DFT results

Task: estimate the r²SCAN result for hexagonal InVTiC (P-6m2).
Answer: mean Bader charge on titanium atoms 1.46 e, mean Bader charge on vanadium atoms 1.20 e, mean Bader charge on indium atoms -0.68 e and mean Bader charge on carbon atoms -1.98 e

Q: What does r²SCAN give for Sc8CAs3Se4 (R-3m)?
A: The density of states at the Fermi energy is 0.39 per eV per atom.